Simulation summary

Task: estimate the r²SCAN+rVV10 result for tetragonal ThNBr [P4/nmm].
Answer: electron effective mass 0.69 mₑ

Q: What does r²SCAN+rVV10 give for CrSbS3 [P21/m]?
A: The electron effective mass is 0.76 mₑ.

Q: What does r²SCAN give for BaBi2Al2O7 [R32]?
A: The electron effective mass is 0.89 mₑ.

Q: What does r²SCAN give for monoclinic LaAu2S4O16 [C2/m]?
A: The electron effective mass is 10.00 mₑ.

Task: estimate the r²SCAN result for orthorhombic ScCdTlF6 [Imma].
Answer: electron effective mass 1.50 mₑ

Task: estimate the r²SCAN+rVV10 result for tetragonal TcRb2Cl5F [I4mm].
Answer: electron effective mass 28.00 mₑ

Task: estimate the r²SCAN+U result for monoclinic NiMn2P3O12 [C2].
Answer: electron effective mass 1.60 mₑ

Q: What does r²SCAN give for rhombohedral AmGeO [R-3m]?
A: The electron effective mass is 1.90 mₑ.